amorphous InGaZnO4, O atom (bonded to 1 In, 1 Ga and 2 Zn; 3.81 Å from the defect) at interstitial H (charge +1; as a hydroxyl; nearest metals Zn at 2.2 Å, In at 2.6 Å, Ga at 2.7 Å, In at 2.8 Å and Ga at 2.9 Å); r2SCAN (remark: not checked against measurements; a learned potential made the glass; without the cell's charged background, about 0.2 eV higher per unit of positive charge; with the core hole its sign may differ); initial-state ΔBE(O 1s) vs. the O mean in the defect-free film -0.67 eV; O 1s binding energy shift in the initial-state approximation, relative to the same atom without the defect 0.11 eV